DFT results

Within DFT (r2SCAN), SrCa₂Al₆C₆ (P-31m) is found to have an enthalpy of formation of -0.30 eV per atom.

Within DFT (r2SCAN), Mn₂Co₃IrSi₂ (Pn-3m) is found to have a maximum local magnetic moment of 3.28 μB, a magnetization of 1.25 T, an abs(P(EF)) of 100 % and a ferromagnetic stabilization energy relative to the lowest competing magnetic order of 145 meV per magnetic atom.

TiTa₃S₆ (P6₃22) was studied in r2SCAN+rVV10 (remark: the magnetic order is undecided), where its net spin moment equals 0.10 μ_B/atom.

RbHfAsS (P2₁/m) was studied in hybrid DFT (HSE06), where its computed band gap equals 0.80 eV.

CsTlTe₂ (I4/mcm) was studied in r2SCAN+rVV10, where its ⟨γ⟩_Wulff equals 0.30 J/m^2, its flatness of the crystal's equilibrium form equals 1, its elongation of the Wulff polyhedron equals 1.3, its sphericity (Wulff construction) equals 0.96 and its ΔEf (5 nm particle) equals -0.606 eV per atom.

Within HSE06+D3, GeSi₁₇C₁₈ (Cm) is found to have a net spin moment of 0.00 μ_B/atom.

LiFe7Co16Sn7P (F-43m) was studied in DFT (r2SCAN), where its maximum local magnetic moment equals 3.16 μB, its magnetization equals 1.19 T, its abs(P(EF)) equals 100 % and its ferromagnetic stabilization energy relative to the lowest competing magnetic order equals 127 meV per magnetic atom.

Within DFT (r2SCAN), a neutral N monovacancy in CoHf₂₉N₄₀ (C2/m) is found to have a total magnetic moment difference (cell with one vacancy minus perfect cell) of 1 μB.

BaSnN₂ (P2₁2₁2₁) was studied in r2SCAN+rVV10, where its enthalpy of formation equals -0.52 eV per atom.

Bi₃O₄I (Pna2₁) was studied in hybrid DFT (HSE06), where its computed band gap equals 3.66 eV.

Within DFT (r2SCAN), the (021) sodium dimolybdate surface (C2/m) is found to have a surface energy per unit area of 0.30 J/m^2.

Cu₆Au₃Be₂Zn₄ (Immm) was studied in DFT (r2SCAN), where its enthalpy of formation equals -0.10 eV per atom.